At the DFT-r2SCAN level, SnTe3 (space group P4/mmm) (remark: without LO-TO splitting) shows a highest zone-center phonon frequency of 143 cm⁻¹.
According to DFT-HSE06, LiCu2Ni (space group P4/mmm) has a theoretical band gap of 0.00 eV.
At the WC level, Ag2CuSbS4 (space group I-42m) shows a density of states within about 0.2 eV of the Fermi level of 0.231 states/eV per atom, a shear modulus (Hill average) of 15.96 GPa, a Young's modulus (Hill average) of 44.33 GPa, an elastic constant C11 of 75.20 GPa, an elastic constant C12 of 58.33 GPa and an elastic constant C13 of 61.75 GPa.
At the DFT-r2SCAN level, Hg5ZnSe2Te4 (space group P3m1) shows a formation energy of -0.26 eV per atom.